{"formula": "sanmartinite (ZnWO₄)", "case": "(010) facet, t_film = 17.5 Å", "xc": "DFT (PBEsol)", "ionisation energy [eV]": 7.22}
{"formula": "ordered W₀.₅Mo₀.₅Te₂", "sg": "Pmmn", "case": "2D sheet, thickness of 2 layers", "xc": "rev-vdW-DF2", "ionisation energy [eV]": 4.93}